Computed values

harmonic transition-state theory on r2SCAN+rVV10//rev-vdW-DF2 predicts that BOH(a) → OH(a) + B(a) on the Mo(321) facet (remark: the same calculation in rev-vdW-DF2 missed its lab check on barriers) has a log10 k$_f$(200 °C) in s⁻¹ of 6.5, a log10 k$_f$(300 °C) in s⁻¹ of 7.6, a log10 k$_f$(400 °C) in s⁻¹ of 8.4 and a log₁₀(k_−1/s⁻¹), reverse step, per site with θ = 1 for each reacting adsorbate, T = 300 °C of 3.5.